First-principles data

We ran r²SCAN ΔSCF on r²SCAN+rVV10 geometries on a C atom (in C5H5Co; bonded to H, 2 C and Co; one of 5 alike) of the adsorbed product of the step Co(C5H5)(CO)* → Co(C5H5)* + CO* (earlier: CoCp(CO)2 dissociates at its bond to CO) on clean W(110) (coverage = 0.88/nm2) (remark: its lab check passed, but had no case like this; the product may have lower forms) and found that its BE(C 1s) relative to the Fermi edge with single-line experimental calibration is 284.20 eV.